First-principles data

Compound & Case & Method & Remark & ¹⁷O quadrupole coupling C_Q (eQV_zz/h) [MHz] \\
\hline
amorphous In-Zn oxide (In:Zn = 1:5) & O atom (bonded to 4 Zn at 1.86 to 2.03 Å), defect-free, quenched sample 4 & HSE06 on r2SCAN geometries & such values missed their lab check; a learned potential made the glass & -2.73 \\